Q: What does r2SCAN linear response, mean field give for monoclinic CsCoO2 in No. 15 (transition: Néel)?
A: The linear-response MFA antiferromagnetic transition temperature T_N is 813 K.

Task: estimate the r2SCAN result for orthorhombic AgIrF7 in No. 74.
Answer: heat of formation -1.55 eV/atom

Q: What does r2SCAN+U give for monoclinic BaMnSi2O6 in No. 4?
A: The heat of formation is -2.99 eV/atom.

Q: What does r2SCAN give for orthorhombic Be2B2O5 in No. 33?
A: The calculated smallest valence-to-conduction band separation at the same k-point is 9.09 eV.

Q: What does r2SCAN+U fit to orders, mean field give for Be2CrO3 in P42/mmc (transition: Néel)?
A: The MFA antiferromagnetic transition temperature T_N by energy-mapping analysis is 1981 K.

Task: estimate the r2SCAN+U result for CoFe3O6 in Cm.
Answer: volumetric mass density 4.89 g/cc

Task: estimate the r2SCAN+rVV10 result for KSnS3 in P-1.
Answer: heat of formation -0.82 eV/atom

Task: estimate the r2SCAN result for hexagonal Zr3Ta2BeSi3 in No. 193 (NSP calculation).
Answer: volumetric mass density 8.15 g/cc, cohesive energy E_c 6.34 eV/atom and electronic density of states at the Fermi level N(E_F) 0.40 per eV per atom

Q: What does r2SCAN+U give for triclinic Li3Fe5Mo2O10 in No. 2?
A: The mean atomic volume is 9.8 Å^3/atom.

Task: estimate the r2SCAN result for Rb3In2CrO6 in R-3m.
Answer: mean atomic volume 14.6 Å^3/atom

Q: What does r2SCAN+rVV10 give for triclinic CsGaSn2S6 in No. 1?
A: The net magnetic moment μ is 0.00 Bohr magnetons per atom.

Q: What does r2SCAN give for rhombohedral Fe4Co5Ga in No. 166?
A: The volumetric mass density is 8.51 g/cc, the decomposition energy (negative if stable) is -4 meV/atom, the cohesive energy E_c is 4.75 eV/atom and the electronic density of states at the Fermi level N(E_F) is 0.17 per eV per atom.

Task: estimate the r2SCAN+D4 result for AuTe2Br in Cmcm.
Answer: volumetric mass density 7.69 g/cc, decomposition energy (negative if stable) -41 meV/atom and electronic density of states at the Fermi level N(E_F) 0.08 per eV per atom

Task: estimate the HSE06 result for triclinic BaPbGa2S6 in No. 1.
Answer: calculated smallest valence-to-conduction band separation at the same k-point 2.23 eV

Task: estimate the HSE06 result for tetragonal La2AlO3N in No. 107.
Answer: mean atomic volume 12.8 Å^3/atom

Task: estimate the r2SCAN+rVV10 result for RuIrBr6 in P-31m.
Answer: net magnetic moment μ 0.00 Bohr magnetons per atom

Task: estimate the HSE06 result for monoclinic RbUO3Cl in No. 11.
Answer: calculated bandgap 3.81 eV

Task: estimate the r2SCAN+rVV10 result for defect chalcopyrite CdGa2Te4.
Answer: heat of formation -0.44 eV/atom

Q: What does r2SCAN give for tetragonal KCu2F7 in No. 139?
A: The heat of formation is -1.85 eV/atom.

Task: estimate the r2SCAN result for tetragonal Ti4MnSi3 in No. 140.
Answer: site magnetic moment (max.) 2.63 μB, magnetisation μ_0M 0.00 T, abs(P(E_F)) 0.0 % and FM stabilisation energy against the most favourable competing order -18 meV per magnetic atom

Q: What does scattering in proportion to the density of states in r2SCAN with spin-orbit coupling give for chalcopyrite CuGaSe2 (temperature: 300, doping: 20)?
A: The Seebeck coefficient at 300 K and a hole concentration of 10²⁰ cm⁻³ (scattering rate proportional to the DOS) is 53 μV/K.

Q: What does r2SCAN give for hexagonal PdVS2 in No. 194?
A: The shear elastic modulus is 56 GPa and the Young's modulus of elasticity is 146 GPa.

Q: What does r2SCAN+U+rVV10 give for monoclinic V3O5F in No. 6?
A: The heat of formation is -2.61 eV/atom.

Task: estimate the r2SCAN result for K3Pt10Ge6 in Immm.
Answer: heat of formation -0.40 eV/atom